- CsSr2Br5 (Immm): r²SCAN+rVV10 energy above hull (E_hull) 28 meV/atom, cohesive energy E_c 3.84 eV per atom, density 4.14 g cm⁻³
- Sc2RuZnC (P4/mmm): r2SCAN meta-GGA 2p orbital population per C atom (occupied states) 3.4, DOS-weighted average of E − E_F over occupied C 2p states -4.09 eV
- Sc3FeCo2 (P4/mmm): r2SCAN meta-GGA interband ε_2 at 3 eV 15, interband ε_2 at 5 eV 9.4
- Ti2IrZn2 (Cmmm): r2SCAN meta-GGA total magnetic moment per atom 0.00 μB/atom
- Sr2YIrO6 (P21/c): r2SCAN meta-GGA Sr 4d projected DOS at the Fermi level (states/eV per Sr atom) 0.046, Y 4d projected DOS at the Fermi level (states/eV per Y atom) 0.098, Ir 5d projected DOS at the Fermi level (states/eV per Ir atom) 1.76, O 2p projected DOS at the Fermi level (states/eV per O atom) 0.19
- Y3Zn3Ga2 (Cmcm): r2SCAN meta-GGA resistivity–mean free path product along the worst axis 44.1 ×10⁻¹⁶ Ω m²
- Mn3VO6 (Cmc21): r²SCAN+U valence-band separation E_v1 − E_v2 within the VBM spin channel 0.26 eV
- BaZn2AlSi (Imm2): r2SCAN meta-GGA average Ba Bader charge 1.18 e, average Zn Bader charge -0.34 e, average Al Bader charge 0.96 e, average Si Bader charge -1.47 e
- Mg30CdZnO32 (P4/mmm): r2SCAN meta-GGA volume 9.4 A^3/atom
- K3In(IO3)6 (P-1): r²SCAN shifted to the HSE06 gap direct absorption onset at α = 1 μm⁻¹ 4.77 eV, calculated onset–gap separation (E_onset − E_gap) 0.09 eV, direct absorption onset at α = 10 μm⁻¹ 5.03 eV, coefficient of direct absorption for 589 nm light 0.00 per μm, ideal PCE at 0.5 μm absorber thickness (direct transitions only) 0.0 %
- Y4Nb2Sn3C3 (C2/c): r2SCAN meta-GGA plasma frequency ω_p 2.42 eV, root-mean-square Fermi velocity 3.34 ×10⁵ m/s, ρ_0 × λ 29.8 ×10⁻¹⁶ Ω m², plasma frequency along the direction where it is lowest 1.54 eV, maximum plasma frequency 2.96 eV, resistivity scaling figure of merit ρλ for the best axis 20.8 ×10⁻¹⁶ Ω m²
- C10H7N3O5Zn (Cc): r²SCAN+rVV10 V_zz(Zn) -6.01 ×10²¹ V/m², Zn-site field-gradient asymmetry parameter 0.97, unsigned quadrupole coupling constant (QCC) of Zn 17.7 MHz, highest ν_NQR(Zn) 4.71 MHz
- Cr2RhIr (I4/mmm): r²SCAN + SOC magnetic anisotropy energy density -13.4 MJ/m³, magnetocrystalline anisotropy (MCA) -2.3 meV per magnetic atom
- Hf3Pt12Sn (P4/mmm): r2SCAN meta-GGA mean imaginary dielectric constant ε₂ due to interband transitions at wavelengths of 800 to 2500 nm 20
- TlNbO(P2O7) (P2_1/c): r2SCAN meta-GGA electron effective mass m_e* along the a direction 1.8 mₑ
- SiAs2Te4 (R-3m): r²SCAN+rVV10 real part of the dielectric function at 633 nm -9.0, imaginary part of the dielectric constant at a wavelength of 633 nm 53
- BaPu(BO3)2 (R-3): r2SCAN meta-GGA formation energy -3.05 eV per atom
- V4CoRu5 (P4/mmm): r2SCAN meta-GGA V 3d projected DOS at the Fermi level (states/eV per V atom) 0.98, Co 3d projected DOS at the Fermi level (states/eV per Co atom) 0.73, Ru 4d projected DOS at the Fermi level (states/eV per Ru atom) 0.47
- MnCo5 (Cmmm): r2SCAN meta-GGA resistivity–mean free path product along the worst axis 12.5 ×10⁻¹⁶ Ω m², spin polarisation of the current 54 %
- NbHSe2 (R3m): r²SCAN+rVV10 volume 17.0 A^3/atom
- LaPu2O6 (Cm): r²SCAN+U spin splitting between the valence band edges 0.72 eV, spin splitting between the conduction band edges 1.38 eV
- LaMoN3 (C2/c): r2SCAN meta-GGA V_zz(Mo) 6.34 ×10²¹ V/m², Mo-site field-gradient asymmetry parameter 0.45, unsigned quadrupole coupling constant (QCC) of Mo 3.37 MHz, highest ν_NQR(Mo) 0.975 MHz
- Ti2CuZn (P4/mmm): r2SCAN meta-GGA interband ε_2 at 3 eV 13, interband ε_2 at 5 eV 7.1
- LiCaBiF6 (P-31c): r2SCAN meta-GGA conduction-band effective mass parallel to the ab plane 1.1 mₑ, electron m* (∥ c) 1.1 mₑ